DFT results

- gas-phase dissociative ionization e⁻ + GeMe(NH2)3 → GeMe(NH2)2 + NH2⁺ + 2 e⁻: CCSD(T)//ωB97X-D3(BJ) (remark: not checked against measurements) thermochemical onset at 0 K 14.96 eV
- ionizing electron–GaBr3(C2H4) collision in the gas phase that yields the GaBr3 cation, a neutral C2H4 fragment and 2 free electrons: CCSD(T)//ωB97X-D3(BJ) (remark: not checked against measurements) thermochemical onset at 0 K 10.84 eV
- reaction I2* → 2 I* on Si-terminated TaSi2(10-12): harmonic transition-state theory on r2SCAN+rVV10//rev-vdW-DF2 (remark: the same calculation in rev-vdW-DF2 missed its lab check on barriers; the saddle is mainly another motion than the bond's breaking) log10 of the forward rate constant in s⁻¹ at 200 °C 11.5, log10 of the forward rate constant in s⁻¹ at 300 °C 11.6, log10 of the forward rate constant in s⁻¹ at 400 °C 11.7, log10 of the reactive sticking coefficient at 300 °C 0.0
- α-Al2O3 (R-3c), interstitial As, in the lowest form on its migration path: r²SCAN (remark: not checked against measurements) algebraically smallest eigenvalue of Pij, the elastic dipole tensor, in the -1 charge state with EF at the valence-band edge (positive if the crystal expands) 21.0 eV, P2 (principal elastic dipole components ordered P1 ≤ P2 ≤ P3, positive = expansive), q = -1, EF = E_VBM 52.0 eV, P1 in the -1 charge state for EF = Ev (elastic dipole principal values ordered P1 ≥ P2 ≥ P3, positive for dilatation of the crystal) 59.7 eV
- the aqueous conversion of [Ga(C2H8N2)2(H2O)2]³⁺ (octahedral, singlet, ligand bound by 4 amine N) to [Ga(C2H8N2)(C2H9N2)(OH)(H2O)2]³⁺ (octahedral, singlet, ligand bound by 3 amine N, protonated at amine N), balanced by liquid water; ligand, in any protonation state: ethylenediamine: PBE0-D3(BJ)/SMD//B3LYP-D4 with no outer waters (remark: not checked against measurements) standard Gibbs free energy change at 25 °C 16.5 kJ/mol
- gas-phase dissociative ionization e⁻ + ZnEt(nPr) → ZnEt + nPr⁺ (rearranged) + 2 e⁻: ωB97M-V//ωB97X-D3(BJ) (remark: not checked against measurements) thermochemical onset at 0 K 9.95 eV
- amorphous Al2O3/amorphous SiO2 heterostructure, O atom (bonded to 2 Si at 1.60 to 1.61 Å with an angle of 141°; 6.3 Å into the amorphous SiO2 from the interface) in a stack: HSE06 ΔSCF (remark: atoms' shifts narrowly missed their lab check; one small model of the interface; includes this model's interface dipole) O 1s BE shift (reference: mean peak position inside the amorphous Al2O3 film) 0.78 eV
- amorphous HfO2 with 6.7×10¹⁴ OH/cm², reaction SiMe3(OMe) → SiMe3* + OMe* (with further changes of bonds; SiMe3(OMe) = methoxytrimethylsilane), lateral cell area: 1.19 nm²: r2SCAN+rVV10 (remark: this method missed its lab check on barriers; a lower path may exist; one patch of a glass that a learned potential made) activation barrier from the adsorbed state 1.29 eV, apparent barrier (transition state vs. separated reactants) 0.01 eV
- baddeleyite (zirconia), H dopant on an O site, Wyckoff 4e, neighbour shell 3 × Zr + 1 × O, d_avg = 2.21 Å: DD-RSH-CAM (remark: this method missed its lab check) highest stable charge q 1 e, lowest stable defect charge state -1 e
- rutile tin dioxide, Fe dopant on a Sn site, charge -1, spin 5/2, about D2h symmetry, nucleus: Sn with 6 O at 2.03 to 2.08 Å, 3.69 Å from the atom with the most spin, mean of 8 alike: r2SCAN on HSE06 geometries spin-up minus spin-down electron count in the atom's Voronoi cell 0.003 electrons
- H-covered Si(110) surface, band of the bend of SiH bonded to Ge and two Si (4 modes per cell) at the reacting site before the step H* + H* → H2(g) (at two bonded surface atoms (Si-H and Ge-H)), lateral cell size 1.3 nm²: rev-vdW-DF2 (remark: not checked against measurements) IR intensity per cell with the field normal to the surface 1.6 km/mol
- bare Ru(0001), band of the rock of CH3 bonded to N (mixed with the antisymmetric deformation of CH3 bonded to N; the highest in wavenumber of 4 such; 4 modes per cell) at the reacting site after the step Hf(NMe2)4 → Hf(NMe2)3* + NMe2*, 1.0 nm² cell: r2SCAN+rVV10 (remark: not checked against measurements; the product may have lower forms) IR intensity per cell with the field normal to the surface 18 km/mol